crystal, symmetry, functional, remark, energy of mixing from CdS and HgS in the P63mc structure [meV/atom]
ordered Cd₀.₅Hg₀.₅S, Cm, PBE, doubtful: it includes the strain energy of another functional's geometry, 3.045